## β-Si3N4(0001) with 6.0 OH and 6.0 NH per nm², Cl atom (bonded to Si; accepting 2 H bonds from O) of intact adsorbed Si2Cl6, coverage 0.67 per nm²
r²SCAN ΔSCF on r²SCAN+rVV10 geometries results
remark: its lab check passed, but had no case like this; the surface is metastable, as it has a lower form; partly dissociated, with a bond stretched by over 18%; a bond of the surface opens
core-level Cl 2p3/2 binding energy (from the vacuum level of the adsorbate-free surface, calibrated to one measured line): 203.77 eV

## hydroxylated m-HfO₂(001) at a bridging OH coverage of 7.6 nm⁻², Cl atom (bonded to Cl, and to Hf of the surface; accepting an H bond from O) of intact adsorbed Cl2, adsorbate coverage of 0.95 per nm²
r²SCAN ΔSCF on r²SCAN+rVV10 geometries results
remark: its lab check passed, but had no case like this; less sure, as electrons probably drifted into a level that the hole pulls down
core-level Cl 2p3/2 binding energy (from the vacuum level of the adsorbate-free surface, calibrated to one measured line): 205.89 eV

## fluorinated wurtzite ZnO(101̄0) with 11.9 F per nm², Cl atom (bonded to Mo) of intact adsorbed MoO2Cl2, adsorbate coverage of 0.75 per nm²
PBEsol ΔSCF on r²SCAN+rVV10 geometries results
remark: its lab check passed, but had no case like this; the surface is metastable, as it has a lower form; partly dissociated, with a bond stretched by over 18%; at best metastable, as a reacted form is lower; a bond of the surface opens
core-level Cl 2p3/2 binding energy (from the vacuum level of the adsorbate-free surface, calibrated to one measured line): 204.99 eV

## clean hexagonal La₂O₃(0001), Cl atom (bonded to Hf) of intact adsorbed HfCl4, adsorbate coverage of 0.83 per nm²
PBEsol ΔSCF on r²SCAN+rVV10 geometries results
remark: its lab check passed, but had no case like this; a little less sure, as it converged slowly
core-level Cl 2p3/2 binding energy (from the vacuum level of the adsorbate-free surface, calibrated to one measured line): 203.28 eV

## bare cubic TaN(100), distorted, Cl atom (bonded to Si, and to Ta of the surface; one of 3 alike) of intact adsorbed SiHCl3, coverage 0.65 per nm²
r²SCAN ΔSCF on r²SCAN+rVV10 geometries results
remark: its lab check passed, but had no case like this; the thin slab distorts; the surface is metastable, as it has a lower form; partly dissociated, with a bond stretched by over 18%; the slab is probably too thin, so it may be 0.4 eV off; at best metastable, as a reacted form is lower
core-level Cl 2p3/2 binding energy (from the Fermi level, calibrated to one measured line): 199.35 eV

## bare Rh(111), Cl atom (bonded to In, and to Rh of the surface; one of 3 alike) of intact adsorbed InCl3, coverage 1.01 per nm²
RPBE ΔSCF on r²SCAN+rVV10 geometries results
remark: its lab check passed, but had no case like this; at best metastable, as a reacted form is lower
core-level Cl 2p3/2 binding energy (from the Fermi level, calibrated to one measured line): 197.72 eV

## hydroxylated monoclinic ZrO2(-111), with 4.5 bridging OH per nm², Cl atom (in Cl4Ta; bonded to Ta) of the adsorbed product of the step O-H* + TaCl5 → O-TaCl4* + HCl, coverage 0.75 per nm²
HSE06 ΔSCF on r²SCAN+rVV10 geometries results
remark: its lab check passed, but had no case like this; the product may have lower forms
core-level Cl 2p3/2 binding energy (from the vacuum level of the adsorbate-free surface, calibrated to one measured line): 203.17 eV

## clean GaAs(110), Cl atom (bonded to Ti; one of 2 alike) of intact adsorbed TiCl4, adsorbate coverage of 0.74 per nm²
r²SCAN ΔSCF on r²SCAN+rVV10 geometries results
remark: its lab check passed, but had no case like this
core-level Cl 2p3/2 binding energy (from the vacuum level of the adsorbate-free surface, calibrated to one measured line): 203.26 eV

## chlorine-passivated Si(100)-2×1 surface with a single Cl on every dimer atom, surface Cl atom (with no bond; accepting an H bond from N; 1.0 Å below the adsorbate-free surface's top heavy atom) beside reacted tBuNH2 (bonded to the surface, from which Cl came loose), adsorbate coverage of 0.85 per nm²
r²SCAN ΔSCF on r²SCAN+rVV10 geometries results
remark: other products may be lower
core-level Cl 2p3/2 binding energy (from the vacuum level of the adsorbate-free surface, calibrated to one measured line): 202.96 eV

## bare Ta(110), Cl atom (bonded to 3 Ta of the surface; one of 2 alike) of reacted Cl2 (split into 2 × Cl (on Ta)), coverage 0.81 per nm²
r²SCAN ΔSCF on r²SCAN+rVV10 geometries results
remark: other products may be lower
core-level Cl 2p3/2 binding energy (from the Fermi level, calibrated to one measured line): 199.72 eV

## hydroxylated α-Al₂O₃(0001) (5.1 terminal OH/nm², 5.1 bridging OH/nm²), Cl atom (in ClH2Si; bonded to Si; accepting an H bond from O) of reacted SiH2Cl2 (split into ClH3OSi (with OH from the slab, with no bond to the surface) and Cl (on Al)), adsorbate coverage of 0.73 per nm²
HSE06 ΔSCF on r²SCAN+rVV10 geometries results
remark: its lab check passed, but had no case like this; other products may be lower
core-level Cl 2p3/2 binding energy (from the vacuum level of the adsorbate-free surface, calibrated to one measured line): 205.26 eV

## SH/H-terminated Ge(100)-(2×1) (one of each per dimer, all SH on the same side of the dimer row), Cl atom (in Cl3Hf; bonded to Hf; Cl-Hf 2.30 Å) of the adsorbed product of the step S-H* + HfCl4 → S-HfCl3* + HCl, adsorbate coverage of 0.78 per nm²
r²SCAN ΔSCF on r²SCAN+rVV10 geometries results
remark: its lab check passed, but had no case like this; the product may have lower forms
core-level Cl 2p3/2 binding energy (from the vacuum level of the adsorbate-free surface, calibrated to one measured line): 204.35 eV

## TiSi₂(001) (Strukturbericht C54, clean surface), Cl atom (bonded to Ti of the surface; one of 3 alike) of reacted GaCl3 (split into Ga (on Si) and 3 × Cl (on Ti)), adsorbate coverage of 0.64 per nm²
PBEsol ΔSCF on r²SCAN+rVV10 geometries results
remark: its lab check passed, but had no case like this; the thin slab distorts; the surface is metastable, as it has a lower form; other products may be lower
core-level Cl 2p3/2 binding energy (from the Fermi level, calibrated to one measured line): 198.40 eV

## clean In₀.₅Ga₀.₅As(110), Cl atom (bonded to Ga of the surface) of reacted Si2Cl6 (split into Cl5Si2 (on As) and Cl (on Ga)), adsorbate coverage of 0.69 per nm²
r²SCAN ΔSCF on r²SCAN+rVV10 geometries results
remark: its lab check passed, but had no case like this; the alloy is an ordered stand-in; other products may be lower
core-level Cl 2p3/2 binding energy (from the vacuum level of the adsorbate-free surface, calibrated to one measured line): 202.82 eV

## adsorbate-free CoSi₂(111) cut to expose an intact Si-Co-Si sandwich layer, Cl atom (bonded to W; Cl-W 2.30 Å) of intact adsorbed WCl5, adsorbate coverage of 0.91 per nm²
r²SCAN ΔSCF on r²SCAN+rVV10 geometries results
remark: its lab check passed, but had no case like this; may be in another magnetic state; at best metastable, as a reacted form is lower
core-level Cl 2p3/2 binding energy (from the Fermi level, calibrated to one measured line): 197.65 eV

## α-cristobalite SiO₂(101) bearing 4.9 Si-H bonds per nm², Cl atom (bonded to Al; one of 3 alike) of intact adsorbed AlCl3, adsorbate coverage of 0.61 per nm²
HSE06 ΔSCF on r²SCAN+rVV10 geometries results
remark: its lab check passed, but had no case like this
core-level Cl 2p3/2 binding energy (from the vacuum level of the adsorbate-free surface, calibrated to one measured line): 204.38 eV

## adsorbate-free W(110), Cl atom (bonded to 3 W of the surface; one of 2 alike) of the adsorbed product of the step TiCl3* → TiCl2* + Cl* (earlier: TiCl4 dissociates at its bond to Cl), adsorbate coverage of 0.88 per nm²
PBEsol ΔSCF on r²SCAN+rVV10 geometries results
remark: its lab check passed, but had no case like this; the product may have lower forms
core-level Cl 2p3/2 binding energy (from the Fermi level, calibrated to one measured line): 199.58 eV

## clean β-Ga₂O₃(010) surface, Cl atom (bonded to 2 Ga of the surface; one of 2 alike) of reacted SiCl4 (split into Cl2Si (on O) and 2 × Cl (on Ga)), adsorbate coverage of 0.73 per nm²
PBEsol ΔSCF on r²SCAN+rVV10 geometries results
remark: its lab check passed, but had no case like this; the surface is metastable, as it has a lower form; other products may be lower
core-level Cl 2p3/2 binding energy (from the vacuum level of the adsorbate-free surface, calibrated to one measured line): 205.38 eV

## clean TiN(100), Cl atom (in Cl3Si; bonded to Si, and to Ti of the surface; one of 2 alike) of the adsorbed product of the step SiCl3* → SiCl2* + Cl* (earlier: Si2Cl6 dissociates at its bond to SiCl3; SiCl3 = trichlorosilyl), adsorbate coverage of 0.86 per nm²
r²SCAN ΔSCF on r²SCAN+rVV10 geometries results
remark: its lab check passed, but had no case like this; the program warned about the relaxation's electronic state; the product may have lower forms
core-level Cl 2p3/2 binding energy (from the Fermi level, calibrated to one measured line): 199.81 eV

## clean AlN(101̄0), Cl atom (in Cl3Si; bonded to Si, and to Al of the surface; Cl-Si 2.14 Å, Cl-surface Al 2.42 Å) of the adsorbed product of the step Si2Cl6 → SiCl3* + SiCl3* (SiCl3 = trichlorosilyl), adsorbate coverage of 1.08 per nm²
r²SCAN ΔSCF on r²SCAN+rVV10 geometries results
remark: its lab check passed, but had no case like this; the product may have lower forms
core-level Cl 2p3/2 binding energy (from the vacuum level of the adsorbate-free surface, calibrated to one measured line): 205.78 eV

## adsorbate-free Pt(111), Cl atom (bonded to 3 Pt of the surface; one of 2 alike) of the adsorbed product of the step SiH2Cl* → SiH2* + Cl* (earlier: SiH2Cl2 dissociates at its bond to Cl), adsorbate coverage of 0.94 per nm²
RPBE ΔSCF on r²SCAN+rVV10 geometries results
remark: its lab check passed, but had no case like this; the program warned about the relaxation's electronic state; the product may have lower forms
core-level Cl 2p3/2 binding energy (from the Fermi level, calibrated to one measured line): 198.34 eV

## pristine (010) facet of Pnma NiSi (smallest lattice constant b), Cl atom (bonded to Ga, and to Ni of the surface) of intact adsorbed GaCl3, adsorbate coverage of 0.89 per nm²
r²SCAN ΔSCF on r²SCAN+rVV10 geometries results
remark: its lab check passed, but had no case like this; the thin slab distorts; the surface is metastable, as it has a lower form; partly dissociated, with a bond stretched by over 18%; at best metastable, as a reacted form is lower
core-level Cl 2p3/2 binding energy (from the Fermi level, calibrated to one measured line): 198.56 eV

## Al2O3 on cation-terminated In0.5Ga0.5As(001), added Cl atom (bonded to 1 Ga at 2.26 Å; 0.5 Å into the amorphous Al2O3 from the interface) at a Ga dangling bond (backed by two As and one O) with added Cl (charge 0; 0.1 Å into the In0.5Ga0.5As from the interface) in a stack
r²SCAN ΔSCF on HSE06 geometries results
remark: atoms' shifts narrowly missed their lab check; one small model of the interface; the alloy is an ordered stand-in
core-level Cl 2p3/2 binding energy (from the valence band maximum of In0.5Ga0.5As, calibrated to one measured line): 198.12 eV